With DFT (r2SCAN), we obtain for La6Mg22Al (Fm-3m) a volume per atom of 26 A^3/atom.

With DFT (r2SCAN), we obtain for Na2LiAlAs2 (Ibam) an E_form of -0.8 eV per atom.

Calculations on Cr₃Si₄ (I4/mmm) with DFT (r2SCAN) yield a shear modulus of 168 GPa, a Young's modulus E of 402 GPa, a Poisson's coefficient ν of 0.20, a mass per unit volume of 5.49 g/cc, an incompressibility K of 221 GPa and a universal anisotropy index (5G_V/GR + KV/KR − 6) of 0.63.

With r²SCAN+rVV10, we obtain for Cs₂KInBr₆ (P2₁/c) a B0 of 18 GPa.

With r²SCAN+rVV10, we obtain for the 99Ru Mössbauer spectrum of RuOI2 (Immm) a chemical isomer shift of Ru relative to ruthenium metal of -0.35 mm/s, a Ru quadrupole coupling constant of -0.36 mm/s, an EFG Vzz (Ru) of -4.69 ×10²¹ V/m² and a η of the EFG at Ru of 0.47.

With DFT (r2SCAN), we obtain for YSc₂Pd₄In (R3̄m) (remark: metallic, and in good metals electrons carry most of the heat) a bulk/shear modulus ratio of 3.51, a longitudinal wave speed cL of 4.44 km/s, a shear sound velocity of 2.02 km/s, a Debye sound velocity vD of 2.27 km/s, a θD of 256 K and a minimum lattice thermal conductivity of 0.67 W/m-K.

With DFT (r2SCAN), we obtain for Eu₂YbNbO₆ (P2₁/c) an EFG Vzz (Eu) of -11.1 ×10²¹ V/m², a η of the EFG at Eu of 0.42, a Eu quadrupolar coupling magnitude of 243 MHz, a highest nuclear quadrupole resonance frequency of europium of 70.6 MHz, an EFG Vzz (Nb) of -2.04 ×10²¹ V/m² and a η of the EFG at Nb of 0.67.

With DFT (r2SCAN), we obtain for Pd₃Bi₂Sb₂ (C2/m) a Pd–Sb nearest-neighbor distance of 2.66 angstrom and a Pd–Bi nearest-neighbor distance of 2.86 angstrom.

Calculations on Sr₃Te₄O₁₁ (P1̄) with r²SCAN + spin-orbit coupling yield a spin splitting of the valence band of 0.00 meV, a valence-band linear Rashba/Dresselhaus spin-splitting coefficient of 0.00 eV Å, a CB spin splitting of 0.00 meV and a conduction band spin splitting parameter αc of 0.00 eV Å.

Calculations on Y5RuPt2 (Pbam) with DFT (r2SCAN) yield a ratio of absorption cross-section to particle volume for a small sphere suspended in water at wavelengths of 400 to 700 nm of 17 μm²/μm³ and a ratio of absorption cross-section to particle volume for a small sphere suspended in water at wavelengths of 700 to 1350 nm of 5.7 μm²/μm³.

With DFT (r2SCAN), we obtain for ScFeRu₂C (P4/mmm) a shear modulus of 105 GPa, a Young's modulus E of 271 GPa, a Poisson's coefficient ν of 0.29, a mass per unit volume of 8.09 g/cc, an incompressibility K of 217 GPa and a universal anisotropy index (5G_V/GR + KV/KR − 6) of 0.84.

Calculations on CuHgSeBr (Pmma) with r²SCAN+rVV10 yield an electron effective mass m* of 0.35 m₀.

With r²SCAN+U shifted to the HSE06 gap, we obtain for CaMg4V3O12 (Cc) a theoretical absorption edge offset above Eg of 0.04 eV, a lowest photon energy with direct absorption coefficient α_dir ≥ 10 μm⁻¹ of 5.31 eV, an α_dir(589 nm) of 0.00 per μm and a photovoltaic efficiency limit of a 0.5 μm film from direct optical transitions of 3.6 %.

Calculations on Cs₃Tl₂Br₇ (I4/mmm) with r²SCAN+rVV10 yield a theoretical Eg (with SOC) of 0.00 eV.

With DFT (r2SCAN), we obtain for BaSr₂In₂O₆ (I4mm) a mass per unit volume of 5.96 g/cc.

With DFT (r2SCAN), we obtain for YTiNi₂ (P4/mmm) a perceptual lightness L* of 76, a CIELAB a* (+ red, − green) of 2, a b* (CIELAB color) of 7 and a CIELAB chroma C* of 7.

Calculations on Cs3PdF5 (P4/mbm) with hybrid DFT (HSE06) yield a theoretical bandgap of 4.7 eV.

Calculations on Y2ScAl2 (Immm) with DFT (r2SCAN) yield a n(Y 4d) per atom summed over filled states of 2.0, an occupied Y 4d band center relative to the Fermi level of -1.31 eV, a n(Sc 3d) per atom summed over filled states of 1.7, an occupied Sc 3d band center relative to the Fermi level of -1.02 eV, a n(Al 3p) per atom summed over filled states of 2.6 and an occupied Al 3p band center relative to the Fermi level of -1.61 eV.

With r²SCAN shifted to the HSE06 gap, we obtain for Sr₂NbN₃ (C2/c) a lowest photon energy with direct absorption coefficient α_dir ≥ 1 μm⁻¹ of 3.42 eV, a theoretical absorption edge offset above Eg of 0.06 eV, a lowest photon energy with direct absorption coefficient α_dir ≥ 10 μm⁻¹ of 3.56 eV, an α_dir(589 nm) of 0.00 per μm and a photovoltaic efficiency limit of a 0.5 μm film from direct optical transitions of 1.6 %.

Calculations on Ru3CuGa4 (Pmmm) with DFT (r2SCAN) (remark: metallic, and in good metals electrons carry most of the heat) yield a bulk/shear modulus ratio of 2.21, a longitudinal wave speed cL of 5.54 km/s, a shear sound velocity of 2.95 km/s, a Debye sound velocity vD of 3.29 km/s, a θD of 412 K and a minimum lattice thermal conductivity of 1.1 W/m-K.

With r²SCAN shifted to the HSE06 gap, we obtain for YN (P6₃/mmc) a no(589 nm) of 2.53 and a refractive index at 589 nm for light polarized along c of 3.11.

Calculations on AuScGeS₃ (Cmcm) with DFT (r2SCAN) yield a B0 of 57 GPa.

With DFT (r2SCAN), we obtain for Cs₂CO₃ (Pnma) a n(Cs 5p) per atom summed over filled states of 5.9, a cesium 5p band centre (filled states only, valence band top at zero) of -7.48 eV, a n(C 2p) per atom summed over filled states of 1.4, a carbon 2p band centre (filled states only, valence band top at zero) of -5.50 eV, a n(O 2p) per atom summed over filled states of 4.9 and an oxygen 2p band centre (filled states only, valence band top at zero) of -2.76 eV.

With DFT (r2SCAN), we obtain for Cu2In2Sn (C2/c) a total DOS at the Fermi energy calculated with SOC of 0.31 per eV per atom.